Calculated properties

clean (0001) facet of Ru, reaction Ru(tmm)(CO)3 → C7H5O3Ru* + H* (by C-H scission; Ru(tmm)(CO)3 = tricarbonyl(trimethylenemethane)ruthenium) at a full inhibitor layer of CF3COOH (bound by CF3COOH → C2O2F3* + ½ H2; 6.3 per nm²), less one molecule per cell,, 1.57 nm² cell; r²SCAN+rVV10 (remark: the inhibitors move aside, over an unknown barrier); Bader charge of the reacting Ru atom at the transition state 0.12 e; Bader charge of the reacting C atom at the transition state -0.33 e; Bader charge of the reacting H atom at the transition state -0.02 e